First-principles data

monoclinic K2TeBr6 (space group P21/c) was studied in r2SCAN+rVV10, where its mean Bader charge on potassium atoms equals 0.86 e, its mean Bader charge on tellurium atoms equals 1.42 e and its mean Bader charge on bromine atoms equals -0.52 e. Within r2SCAN+rVV10, Bi$_7$Sb$_3$ (space group R3m) is found to have a mean Bader charge on bismuth atoms of 0.07 e and a mean Bader charge on antimony atoms of -0.16 e. Within r2SCAN+U, the cesium potassium cerium fluoride CsK2CeF6 (space group R3) is found to have a mean Bader charge on cesium atoms of 0.92 e, a mean Bader charge on potassium atoms of 0.89 e, a mean Bader charge on cerium atoms of 2.29 e and a mean Bader charge on fluorine atoms of -0.83 e. KEuSiSe$_4$ (space group P2$_1$/m) was studied in r2SCAN+rVV10, where its mean Bader charge on potassium atoms equals 0.83 e, its mean Bader charge on europium atoms equals 1.63 e, its mean Bader charge on silicon atoms equals 2.22 e and its mean Bader charge on selenium atoms equals -1.17 e. Rb$_4$BaU$_3$O$_{12}$ (space group Im-3m) was studied in r2SCAN, where its mean Bader charge on rubidium atoms equals 0.86 e, its mean Bader charge on barium atoms equals 1.63 e, its mean Bader charge on uranium atoms equals 2.98 e and its mean Bader charge on oxygen atoms equals -1.17 e. Within r2SCAN, Rb$_2$K$_3$NpO$_6$ (space group C2/m) is found to have a mean Bader charge on rubidium atoms of 0.83 e, a mean Bader charge on potassium atoms of 0.84 e, a mean Bader charge on neptunium atoms of 2.85 e and a mean Bader charge on oxygen atoms of -1.17 e. Within r2SCAN+U, ZnCoAl$_4$O$_8$ (space group F-43m) is found to have a mean Bader charge on zinc atoms of 1.33 e, a mean Bader charge on cobalt atoms of 1.37 e, a mean Bader charge on aluminum atoms of 2.58 e and a mean Bader charge on oxygen atoms of -1.63 e. Zr2CoAs (space group P21/m) was studied in r2SCAN, where its mean Bader charge on zirconium atoms equals 1.47 e, its mean Bader charge on cobalt atoms equals -1.39 e and its mean Bader charge on arsenic atoms equals -1.54 e. Within r2SCAN, CsGeF5 (space group Imma) is found to have a mean Bader charge on cesium atoms of 0.96 e, a mean Bader charge on germanium atoms of 2.80 e and a mean Bader charge on fluorine atoms of -0.75 e. Within r2SCAN, CaTi(PO$_4$)$_2$ (space group P-3m1) is found to have a mean Bader charge on calcium atoms of 1.70 e, a mean Bader charge on titanium atoms of 2.47 e, a mean Bader charge on phosphorus atoms of 3.90 e and a mean Bader charge on oxygen atoms of -1.50 e. Be$_4$B (tetraberyllium boride) (space group P4/nmm) was studied in r2SCAN, where its mean Bader charge on beryllium atoms equals 1.23 e and its mean Bader charge on boron atoms equals -4.92 e. Within r2SCAN, RuBiAs (space group P2$_1$/c) is found to have a mean Bader charge on ruthenium atoms of -0.22 e, a mean Bader charge on bismuth atoms of 0.37 e and a mean Bader charge on arsenic atoms of -0.15 e.